First-principles data

| compound | space group | case | theory | remark | γ$_{surf}$ [J/m2] |
|---|---|---|---|---|---|
| LiSi2B | P42/nmc | (100) surface | r²SCAN | may be polar | 1.62 |